DFT results

crystal; system; functional; remark; result
amorphous In-Zn-O with In:Zn = 5:1; nearest metal to an H on metal at an O vacancy holding two H (charge +2); HSE06 ΔSCF on r2SCAN geometries; "not checked against measurements; a learned potential made the glass; some sites include a lasting rearrangement of the glass"; 1σ of the In 3d CLS (N = 4 sites with In as that atom) 0.22 eV
amorphous In-Zn-O with In:Zn = 1:2; metal atom (of those within 4 Å) whose 1s level changes most at an O vacancy (charge +2); LAK ΔSCF on r2SCAN geometries; "not checked against measurements; a learned potential made the glass; some sites aren't minima in HSE06; some sites include a lasting rearrangement of the glass"; 1σ of the In 3d CLS (N = 9 sites with In as that atom) 0.19 eV
amorphous InGaZnO4 (cooled at 3 K/ps); "metal with a share of the trapped electrons at interstitial H (charge -1; with two electrons trapped on metals)"; HSE06 ΔSCF on r2SCAN geometries; "not checked against measurements; a learned potential made the glass; most sites may ionize in a larger cell; some sites aren't minima in HSE06; most sites include a lasting rearrangement of the glass; most sites are probably less stable than at charge +1"; 1σ of the In 3d CLS (N = 33 sites with In as that atom) 0.36 eV
am-In2O3; nearest metal to an H on metal at interstitial H (charge -1); HSE06 ΔSCF on r2SCAN geometries; "not checked against measurements; a learned potential made the glass; some sites aren't minima in HSE06; some sites include a lasting rearrangement of the glass; most sites probably have a lower form"; 1σ of the In 3d CLS (N = 28 sites with In as that atom) 0.22 eV
amorphous In-Zn-O with In:Zn = 1:1; "nearest metal to an H on metal at an O vacancy holding one H (charge -1; with two electrons trapped on metals)"; HSE06 ΔSCF on r2SCAN geometries; "not checked against measurements; a learned potential made the glass; most sites may ionize in a larger cell; some sites aren't minima in HSE06; most sites are probably less stable than at charge +1"; "1σ of the In 3d CLS (N = 5 sites with In as that atom) 0.32 eV; 1σ of the Zn 2p CLS (N = 12 sites with Zn as that atom) 0.29 eV"